Simulation summary

Within PBE+U, hexagonal EuGaLi (P6₃mc) is found to have a maximum local spin moment of 6.780 μ_B.

Within DFT-PBEsol, rhombohedral MnMo₆Se₈ (R-3) is found to have a maximum local spin moment of 4.019 μ_B.

trigonal Cl₆CoRb₂Zn (P-3m1) was studied in hybrid DFT (HSE06), where its maximum local spin moment equals 2.658 μ_B.

cubic CGa₂V₃ (P4₁32) was studied in DFT-PBE, where its maximum local spin moment equals 0.000 μ_B.

MoVTe4 (P-6m2) was studied in DFT (r2SCAN), where its maximum local spin moment equals 1.164 μ_B.

Within TASK, tetragonal CrF₆K₂Mg (I4/mmm) (at a pressure of 5 GPa) is found to have a maximum local spin moment of 3.612 μ_B.

tetragonal ordered MnSe₀.₂₅Te₀.₇₅ (P4mm) (ε_biax = +1% in the (001) plane, all other strains zero) was studied in DFT-PBE, where its maximum local spin moment equals 3.634 μ_B.

orthorhombic Al₂Fe₂O₉Sb₂ (Pbam) was studied in PBE+U, where its maximum local spin moment equals 4.300 μ_B.

orthorhombic NiO₆Y₃ (Cmc2₁) was studied in PBE+U, where its maximum local spin moment equals 2.040 μ_B.

tetragonal Cr₂LaO₆Y (P4/mmm) (constrained to the LaYTi₂O₆ lattice) was studied in DFT (LDA), where its maximum local spin moment equals 2.825 μ_B.

Within PBE+U, hexagonal MnNaO₉P₃ (P-6c2) is found to have a maximum local spin moment of 4.670 μ_B.

rhombohedral HgO₇V₃ (R-3) was studied in PBE+U, where its maximum local spin moment equals 1.000 μ_B.

monoclinic K₇Mn₂O₆Rb (C2/m) was studied in PBE+U, where its maximum local spin moment equals 4.430 μ_B.

orthorhombic B₄Co₂Os₃Sc₂ (Pbam) was studied in DFT-PBE, where its maximum local spin moment equals 0.000 μ_B.

CsNiW2O8 (P-3m1) was studied in PBE+U, where its maximum local spin moment equals 1.750 μ_B.

Within DFT-PBEsol, rhombohedral MnO₃V (R32) is found to have a maximum local spin moment of 3.909 μ_B.